{"formula": "trigonal zinc(II) sulfide", "sg": "P3m1, #156", "xc": "rSCAN", "calculated Eg^dir [eV]": 2.552, "measured": "ZnS (zincblende, F-43m): band gap 3.68 eV (300 K)"}
{"formula": "rhombohedral NaFe5O8", "sg": "R-3m, #166", "xc": "PBE+U", "maximum atom-resolved spin moment [μ_B]": 4.240}